Simulation summary

* Rh3Ir5 (space group P4/mmm, no. 123), Ag_Rh (site 2 of 2), dopant: Ag, 8.33%: DFT-PBEsol DOS within ~0.4 eV of EF 1.091 states/eV per atom
* 2H-barium nickelate (space group P63/mmc, no. 194), Cr_Ni, site fraction 1/6: DFT-PBEsol net μ_spin per cell 2 Bohr magnetons, largest atomic spin magnetic moment 1.396 Bohr magnetons
* Ni4La2P3 (space group I-4m2, no. 119), V_P^{0} (6-fold site), 36-atom supercell: DFT-HSE06 DOS within ~0.4 eV of EF 0.278 states/eV per atom
* Sn7Ir5 (space group I4mm, no. 107), In_Sn (site 1 of 3), site fraction 1/21: r²SCAN+SOC DOS within ~0.4 eV of EF 0.370 states/eV per atom
* Sn2PbBaO6 (space group Pmm2, no. 25), Ba_Pb^{0}, 40-atom supercell: DD-PBE0 calculated max. energy gap near EF 3.062 eV, calculated E_gap (HOMO-LUMO) 3.062 eV
* IrMgNaH6 (space group F-43m, no. 216), Mn_Ir, site fraction 1/4: DFT-HSE06 (remark: doubtful) calculated max. energy gap near EF 2.886 eV
* ordered BeSe0.5Te0.5 (space group P-4m2, no. 115), V_Se^{0}, 32-atom supercell: DFT-HSE06 calculated max. energy gap near EF 2.042 eV, calculated E_gap (HOMO-LUMO) 2.042 eV
* SrV2O6 (space group C2/m): HISS+SOC calculated direct band gap 4.831 eV, hole effective mass mh* harmonically averaged over directions 1.637 m_e
* In2PSb (space group P1), neutral In vacancy (site 2 of 4), 32-atom cell, from the pure elements: DFT (LDA) (remark: doubtful: it includes the strain energy of another functional's geometry) energy of formation 2.77 eV
* Ti4La3O12 (space group Amm2, no. 38), H_i^{0}, 38-atom supercell: DFT-r2SCAN DOS within ~0.4 eV of EF 0.302 states/eV per atom
* VCr2AlB4 (space group Pmmm), neutral N interstitial, 32-atom cell: DFT (LDA) DOS within ~0.4 eV of EF 0.363 states/eV per atom
* InCo4O8(0 0 1) slab (space group F-43m, no. 216), t_film = 12.2 Å: DFT-HSE06 magnetic moment per atom 0.08 μ_B/atom
* Cs2RbMnO4 (space group Imm2), (100) surface, 15.7 Å film: DFT-HSE06 mean NN distance 2.107 Å, slab thickness between the outermost nuclei 15.12 Å, shortest interatomic distance 1.649 Å
* GaPdRu2Sc4(11-20) slab (space group R-3m, no. 166), t_film = 9.1 Å: DFT-PBEsol DOS within ~0.2 eV of EF 0.677 states/eV per atom
* ordered In0.5Al0.5Se (space group C2/c, no. 15): MACE-MPA-0 (machine-learned potential) volume per atom 28.4 Å³ per atom
* 4Hc-tantalum diselenide, Ti_Ta (site 1 of 2), site fraction 1/16: optPBE-vdW (remark: doubtful: it includes the strain energy of another functional's geometry) ΔE_sub -0.66 eV